At the PET-OMAD-S+D3(BJ) (machine-learned potential) level, TlOBr [Pmmn, orthorhombic] shows a bulk modulus of 37 GPa.
According to DFT-r2SCAN, MnFeAu4Pd3 intermetallic [P-1, triclinic] (P-1 ordering, 67% unlike pairs) has a ρ of 14.21 g cm⁻³, a mean nearest-neighbour (NN) spacing of 2.752 angstrom, a lattice parameter a of 4.906 angstrom, a cell parameter along the b axis of 7.446 angstrom and a c of 8.435 angstrom.
According to HISS, Ru2Ni3Al3Si2 [Amm2] (+1% biaxial strain in the (001) plane) has a calculated electronic band gap of 0.00 eV.
According to DFT-PBEsol, Zn3PbTe4 [P-43m] has a lowest zone-centre optic mode frequency (negative when imaginary) of 28.19 cm-1.
According to DFT-r2SCAN, Rh5Ni2 [I4/mmm] has a density of electronic states g(E) within roughly 0.2 eV on either side of the Fermi level of 1.271 states/eV per atom, a spin polarization P close to the Fermi level of -16.75 % and a maximum local spin moment of 0.820 μ_B.
At the DFT-r2SCAN level, CuSrAsF [P4/nmm, tetragonal] shows an enthalpy of formation of -1.96 eV per atom.
According to DFT (LDA), AgSnBi intermetallic [I4mm, tetragonal] has an enthalpy of formation of 0.09 eV per atom.
At the DFT-HSE06 level, the indium thallium fluoride InTlF6 [R-3, rhombohedral] shows a calculated electronic band gap of 4.58 eV.
According to DFT-r2SCAN, Mg2HgSeTe2 [C222, orthorhombic] has an enthalpy of formation of -0.77 eV per atom.
At the PBEsol+D3(BJ) level, InAlZnS2Te2 [C2, monoclinic] shows a hole conductivity effective mass (directional harmonic mean) of 0.277 m_e.
At the MS-PBEl level, the magnesium vanadium oxide MgVO2 [C2/m, monoclinic] shows a maximum local spin moment of 2.493 μ_B.
According to PET-OMat-S (machine-learned potential), the potassium iron selenide K2FeSe2 [Ibam, orthorhombic] has an enthalpy of formation of -0.80 eV per atom.
At the DFT-HSE06 level, MgIrLi2 [P4/mmm] shows a relative total energy (I4/mmm phase taken as zero) of 17.72 meV/atom.
At the OFR2 level, SrCd6Zn4 intermetallic [P-6m2, hexagonal] shows an atomic volume of 20.5 Å³/atom.
At the PET-OMat-S+D3(BJ) (machine-learned potential) level, As4Se5 [P21/m, monoclinic] shows a lowest zone-centre optic mode frequency (negative when imaginary) of 20.31 cm-1.
According to LAK, ordered Hf0.25Ti0.75O2 [C222, orthorhombic] has a CBM effective mass of 0.77 m_e.
According to WC, MgPd3 intermetallic [Pmmn, orthorhombic] (under 6 GPa pressure) has a density of electronic states g(E) within roughly 0.2 eV on either side of the Fermi level of 0.688 states/eV per atom.
According to DFT-PBEsol, CoLiC2O6 [R-3, rhombohedral] has a hole conductivity effective mass (directional harmonic mean) of 4.121 m_e, a GH of 59.29 GPa, an E_Hill of 145.6 GPa, an elastic tensor component C11 of 270.2 GPa and an elastic tensor component C12 of 46.72 GPa.
At the rev-vdW-DF2 level, Ge2S3H2 [R-3] (+1.5% biaxial strain in the (0001) plane) shows an energy relative to the unstrained structure of 0.206 meV/atom and an average in-plane normal stress (+ tensile, − compressive) of 0.218 GPa.
At the evGW@r²SCAN level, the sodium silver arsenide Na3Ag3As2 [R-3m, rhombohedral] shows a calculated direct gap Eg,dir of 0.894 eV and a median of the energy distribution of optical transitions of 2.734 eV.
According to DFT (LDA), the hafnium niobium molybdenum germanide HfNb3Mo2Ge4 [Amm2, orthorhombic] has a density of electronic states g(E) within roughly 0.2 eV on either side of the Fermi level of 0.601 states/eV per atom.
At the HSE06+D3(BJ) level, hafnium(IV) telluride [P63mc, hexagonal] (remark: doubtful: it includes the strain energy of another functional's geometry) shows an enthalpy of formation of -0.94 eV per atom.
According to DFT-HSE06, UZnGa intermetallic [P63/mmc, hexagonal] (remark: doubtful) has an enthalpy of formation of -0.36 eV per atom.
At the DFT-HSE06 level, La2SrTe2F4 [I4/mmm, tetragonal] shows a calculated electronic band gap of 1.36 eV.
According to vdW-DF3-opt1, the potassium gallium selenide KGaSe2 [I-42d, tetragonal] (same cell size and shape as KInSe2) (remark: doubtful: it relaxed to a cell whose proportions differ from the given one's by over 8%) has a hole conductivity effective mass (directional harmonic mean) of 0.544 m_e.
At the MACE-MPA-0 (machine-learned potential) level, Sb4N6O [Pnnm, orthorhombic] (remark: without LO-TO splitting) shows a highest-frequency Γ mode without LO–TO splitting of 830 cm-1.
According to PET-MAD-S 1.6 (machine-learned potential), Cu2ZnSnS2Se2 [Fmm2] has a GH of 27.36 GPa, an E_Hill of 72.13 GPa, a Poisson's ratio (Voigt–Reuss–Hill average) of 0.318, a polycrystalline longitudinal elastic wave velocity vl of 4.458 km s⁻¹, a vt (polycrystal) of 2.303 km s⁻¹ and a θD from elastic constants of 276.3 K.
At the PET-OMat-S (machine-learned potential) level, Y4SiGeS2 [Cmmm, orthorhombic] shows an atomic volume of 23.2 Å³/atom.
According to DFT-PBEsol, the iridium cobalt ruthenium silicide IrCo2RuSi4 [Pmmm, orthorhombic] (under 5 GPa pressure) has a density of electronic states g(E) within roughly 0.2 eV on either side of the Fermi level of 0.536 states/eV per atom.
According to r²SCAN0, Bi2Au2AgK2Fr [C2/m, monoclinic] has a calculated direct gap Eg,dir of 2.069 eV and a median of the energy distribution of optical transitions of 3.945 eV.
At the r²SCAN+D3(BJ) level, ordered TaTe1.75S0.25 [Pm, monoclinic] shows a lattice parameter a of 6.302 angstrom, a cell parameter along the b axis of 3.637 angstrom, a c of 13.73 angstrom, a ρ of 8.809 g cm⁻³, a mean nearest-neighbour (NN) spacing of 2.697 angstrom and an interaxial angle β in the conventional cell of 99.08 °.
At the AM05 level, Nb4CN3 [Cmmm, orthorhombic] shows a density of electronic states g(E) within roughly 0.2 eV on either side of the Fermi level of 0.397 states/eV per atom.